Computed values

Q: What does HSE06 give for orthorhombic Na₂CdCl₄ (space group No. 55)?
A: The theoretical minimum direct band gap is 5.18 eV.

Q: What does r2SCAN give for Lu3InC (space group Pm-3m)?
A: The net magnetic moment μ is 0.00 μB/atom.

Task: estimate the r2SCAN+rVV10 result for monoclinic LiMgCl₃ (space group No. 12).
Answer: average volume per atom 20.1 Å³/atom

Task: estimate the r2SCAN result for monoclinic Na₂HfO₃ (space group No. 15).
Answer: E_f -2.85 eV per atom

Q: What does PBEsol give for Si: silicon with 2 B and 1 N added, and 2 Si removed, in charge state −1, structure 9cc1af?
A: The ΔE vs. initial structure is -2.00 eV.

Q: What does PBE give for orthorhombic KBaPt₂ (space group No. 59)?
A: The net magnetic moment μ is 0.00 μB/atom.

Q: What does r2SCAN+rVV10 give for orthorhombic SrInS₂F (space group No. 59)?
A: The average volume per atom is 21.8 Å³/atom.

Task: estimate the r2SCAN result for trigonal ScTi₁₀As₁₂ (space group No. 156).
Answer: average volume per atom 17.9 Å³/atom

Task: estimate the r2SCAN result for the (331) face of cubic NaBaPtSb (space group No. 216) (remark: perhaps lowered by a distortion).
Answer: surface energy 0.09 J/m2

Q: What does HSE (33% exact exchange) defect energies in mass action give for SnS, doped with 10^19.65 cm⁻³ Na, grown at 550 °C with anion share 1 and 10^−2 bar of hydrogen, annealed at 250 °C (remark: hydrogen from H2 or its compound with the anion, whichever gives it the lower chemical potential)?
A: The base-10 logarithm of the hole concentration per cm³ is 19.68, the base-10 logarithm of the compensating charge per cubic centimeter is 15.53 and the chemical potential excess over saturation is -0.0894 eV.

Q: What does r2SCAN give for H at an interstitial site in hexagonal NdThAl₄ (space group No. 191) (remark: 4f moments left out)?
A: The binding energy (BE) of one additional H atom is 0.44 eV, the relaxation volume of one H interstitial is -0.2 Å3 and the ΔM_tot of the cell on adding one H atom is 0.00 Bohr magnetons.

Q: What does HSE06 give for tetragonal Th₂ZnP₂O₂ (space group No. 115)?
A: The theoretical minimum direct band gap is 0.65 eV.